{"compound": "ZrMn6AlSn5", "space_group": "P-6m2, no. 187", "method": "DFT (PBEsol)", "remark": "doubtful: the average over energy may be far from the value at the Fermi level itself, and can even change the other way", "DOS within ~0.4 eV of EF [states/eV per atom]": 0.625, "DOS spin polarization near EF [%]": 8.85}
{"compound": "Li2Tl", "space_group": "Cmcm, no. 63", "system": "point defect Cd_Tl, 1 in every 12 substituted", "method": "HSE06 hybrid DFT", "DOS within ~0.4 eV of EF [states/eV per atom]": 0.260}
{"compound": "Sc4AgAl3", "space_group": "Pmmm, no. 47", "method": "BLYP", "DOS within ~0.4 eV of EF [states/eV per atom]": 0.714}
{"compound": "Y2Ir3PdGa4", "space_group": "P-4m2, no. 115", "system": "point defect V_Ga (q = 0) (site 1 of 3), 30-atom simulation cell", "method": "HSE06 hybrid DFT", "DOS within ~0.4 eV of EF [states/eV per atom]": 0.384}
{"compound": "AuCu3", "space_group": "I4/mmm, no. 139", "system": "point defect V_Cu (q = 0) (site 1 of 2), 32-atom simulation cell", "method": "r2SCAN meta-GGA", "DOS within ~0.4 eV of EF [states/eV per atom]": 0.294}
{"compound": "SrZn3Ga2", "space_group": "P6/mmm, no. 191", "method": "HISS", "DOS within ~0.4 eV of EF [states/eV per atom]": 0.262}
{"compound": "TiSi2", "space_group": "C2/c, no. 15", "method": "r2SCAN+SOC", "DOS within ~0.4 eV of EF [states/eV per atom]": 0.264}
{"compound": "ordered ScP0.5As0.5", "space_group": "R-3m, no. 166", "method": "HISS", "DOS within ~0.4 eV of EF [states/eV per atom]": 0.067}
{"compound": "Zr2ZnN", "space_group": "R-3m, no. 166", "system": "point defect Ti_Zr, 1 in every 14 substituted", "method": "r2SCAN+rVV10", "DOS within ~0.4 eV of EF [states/eV per atom]": 0.438}
{"compound": "ScZr3Zn8", "space_group": "P3m1, no. 156", "system": "point defect Ta_Zr (next to 12 Zn and 4 Zr), 1 in every 9 substituted", "method": "HSE06 hybrid DFT", "DOS within ~0.4 eV of EF [states/eV per atom]": 0.673}
{"compound": "Zr6CoGa2", "space_group": "P-62m, no. 189", "system": "point defect Ta_Zr (14-fold site), x_Ta = 8.33%", "method": "DFT (PBEsol)", "DOS within ~0.4 eV of EF [states/eV per atom]": 1.023}
{"compound": "TaTi9Rh6", "space_group": "P4/mmm", "system": "middle pair", "method": "DFT (PBEsol)", "DOS within ~0.4 eV of EF [states/eV per atom]": 0.910, "pair binding energy (negative = bound) [eV]": 0.025}